Simulation summary

[r2SCAN+rVV10] a free-standing (101) film of 6 cation layers cut from tetragonal (P42/nmc) ZrO2, indexed on a 3.6 × 3.6 × 5.2 Å cell, with 2 H2O taken up on each face, doped with 1 La for Zr and 1 interstitial H per 45 Å² cell, dopants in the outermost cation layer (remark: not checked against measurements; includes a lasting rearrangement of the host; sensitive to the arrangement of H; the k-mesh can miss a band edge): IE (dopant-side face) = 6.37 eV, energy from the valence band maximum to the vacuum level at the far face = 6.89 eV, electron affinity (EA) at the face closest to the dopants = 1.77 eV, electron affinity Eea of the film face away from the dopants = 2.29 eV, calculated energy gap (counting any surface states) = 4.60 eV
[one-shot HSE06 on r2SCAN+rVV10 orbitals and geometries] freestanding (111)-oriented film of R3-phase HfO2 (5 cation layers thick), indexed on a 5.1 × 5.1 × 5.1 Å cell, with 2 × (O replaced by 2 F) on each face per 44 Å² cell, faces named by its polarization as cut (remark: not checked against measurements; the film left that phase as it relaxed, and what it became depends on the search; the k-mesh can miss a band edge): IE (positive polar face) = 10.21 eV, VBM depth below the vacuum level of the negative polar face = 10.21 eV, electron affinity (EA) on the face with positive polarisation charge = 3.51 eV, electron affinity E_vac − EC on the side with negative bound polarization charge = 3.51 eV, calculated energy gap (counting any surface states) = 6.70 eV